1. clean (110) surface of tungsten, SiH3(NSi2H6) adsorbed on a full inhibitor layer of aniline (bound by aniline → C6H6N* + ½ H2; 2.7 per nm²), lateral cell area: 1.48 nm²: transition-state theory on rev-vdW-DF2//r2SCAN+rVV10 (remark: not checked against measurements; it binds more strongly between the inhibitors; with estimated vibrations) k$_B$ T² d ln k$_{des}$/dT for molecular desorption at 250 °C 0.49 eV, common logarithm of k$_{des}$ in s⁻¹ for the molecularly adsorbed species leaving intact at 150 °C 10.2, common logarithm of k$_{des}$ in s⁻¹ for the molecularly adsorbed species leaving intact at 250 °C 11.3, common logarithm of k$_{des}$ in s⁻¹ for the molecularly adsorbed species leaving intact at 350 °C 12.1
2. amorphous HfO$_2$ with 6.7 OH/nm², diethylzinc adsorbed on a full inhibitor layer of butanethiol (bound by BuSH + OH* → C4H9S* + H2O; 3.3 per nm²), less one molecule per cell,, lateral cell area: 1.19 nm²: transition-state theory on ωB97M-V//r2SCAN+rVV10 (remark: not checked against measurements; one patch of a glass that a learned potential made; with estimated vibrations) k$_B$ T² d ln k$_{des}$/dT for molecular desorption at 250 °C 0.69 eV, common logarithm of k$_{des}$ in s⁻¹ for the molecularly adsorbed species leaving intact at 150 °C 8.7, common logarithm of k$_{des}$ in s⁻¹ for the molecularly adsorbed species leaving intact at 250 °C 10.3, common logarithm of k$_{des}$ in s⁻¹ for the molecularly adsorbed species leaving intact at 350 °C 11.4
3. pristine TiN(100), Mo(CO)6 adsorbed on a full inhibitor layer of acetic acid (bound by AcOH → C2H3O2* + ½ H2; 5.6 per nm²), lateral cell area: 1.78 nm²: transition-state theory on optB88-vdW//r2SCAN+rVV10 (remark: not checked against measurements; with estimated vibrations) k$_B$ T² d ln k$_{des}$/dT for molecular desorption at 250 °C 0.50 eV, common logarithm of k$_{des}$ in s⁻¹ for the molecularly adsorbed species leaving intact at 150 °C 10.4, common logarithm of k$_{des}$ in s⁻¹ for the molecularly adsorbed species leaving intact at 250 °C 11.6, common logarithm of k$_{des}$ in s⁻¹ for the molecularly adsorbed species leaving intact at 350 °C 12.3
4. dried a-SiO$_2$ with strained, exposed Si sites and 1.4 free OH/nm², bis(ethylcyclopentadienyl)ruthenium adsorbed on a full inhibitor layer of aniline (bound by aniline → C6H6N* + H*; 1.4 per nm²), lateral cell area: 1.45 nm²: transition-state theory on r2SCAN+rVV10 (remark: not checked against measurements; one patch of a glass that a learned potential made; the slab has a lower form; with estimated vibrations) k$_B$ T² d ln k$_{des}$/dT for molecular desorption at 250 °C 0.85 eV, log10 of the desorption prefactor of the molecularly adsorbed species in s⁻¹ at 250 °C 18.2, common logarithm of k$_{des}$ in s⁻¹ for the molecularly adsorbed species leaving intact at 150 °C 8.1, common logarithm of k$_{des}$ in s⁻¹ for the molecularly adsorbed species leaving intact at 250 °C 10.0, common logarithm of k$_{des}$ in s⁻¹ for the molecularly adsorbed species leaving intact at 350 °C 11.3
5. clean (0001) surface of ruthenium, tricarbonyl(trimethylenemethane)ruthenium adsorbed on a full inhibitor layer of (3-aminopropyl)triethoxysilane (bound by APTES → SiC9H22NO3* + ½ H2; 1.3 per nm²), lateral cell area: 1.57 nm²: transition-state theory on optB88-vdW//r2SCAN+rVV10 (remark: not checked against measurements; it binds more strongly between the inhibitors; with estimated vibrations) k$_B$ T² d ln k$_{des}$/dT for molecular desorption at 250 °C 0.63 eV, common logarithm of k$_{des}$ in s⁻¹ for the molecularly adsorbed species leaving intact at 150 °C 10.0, common logarithm of k$_{des}$ in s⁻¹ for the molecularly adsorbed species leaving intact at 250 °C 11.5, common logarithm of k$_{des}$ in s⁻¹ for the molecularly adsorbed species leaving intact at 350 °C 12.4